rock salt GeS by PET-OMat-S (machine-learned potential) → ΔHf -0.21 eV/atom; vs measured: GeS (Pnma): formation enthalpy -69 kJ/mol (298 K)
trigonal Ga₂PSb (P3m1, trigonal) by DFT (PBE) → ΔHf -0.20 eV/atom
orthorhombic Ru₃Al (Immm, orthorhombic) by LAK (remark: doubtful: it includes the strain energy of another functional's geometry) → ΔHf -0.20 eV/atom
half-Heusler TiRhSb (F-43m) by DFT-LDA → ΔHf -0.86 eV/atom
A15 Zr3Sn (Pm-3n) by DFT (PBE) (remark: doubtful: it includes the strain energy of another functional's geometry) → ΔHf -0.36 eV/atom
hexagonal Ti₃ZrN₄ (P6̄m2, hexagonal) by DFT (PBEsol) → ΔHf -1.79 eV/atom
chalcopyrite LiInTe₂ by PET-OMAD-S (machine-learned potential) → ΔHf -0.58 eV/atom
Ti2VB6 (R-3m) by LAK (remark: doubtful: it includes the strain energy of another functional's geometry) → ΔHf -0.96 eV/atom
cubic CaNiF₃ (Pm3̄m, cubic) by DFT (PBE) → ΔHf -2.16 eV/atom
monoclinic AgAl₅ (P2/m, monoclinic) by MACE-MPA-0 (machine-learned potential) → ΔHf 0.00 eV/atom
VTaN2 (Imm2) by DFT (PBE) → ΔHf -1.15 eV/atom
trigonal Ta₂WCN₂ (P3m1, trigonal) by PET-MAD-S 1.6 (machine-learned potential) → ΔHf -0.87 eV/atom
orthorhombic WNbC₂ (Imm2, orthorhombic) by DFT (PBE) → ΔHf -0.21 eV/atom
trigonal Al₃P₂As (P3m1, trigonal) by DFT-LDA → ΔHf -0.56 eV/atom
tetragonal Ba₂CaN₂ (I4/mmm, tetragonal) by TPSS → ΔHf -0.33 eV/atom
trigonal TaNbC (P3m1, trigonal) by PET-OMAD-S (machine-learned potential) → ΔHf -0.60 eV/atom